With DD-PBE0 on r2SCAN+rVV10 geometries, we obtain for perovskite SrTiO3 with 1 In for Ti and 1 interstitial H in 8 formula units (lowest arrangement found, stress-free, space group P1) (remark: not checked against measurements) a theoretical energy band gap of 3.68 eV.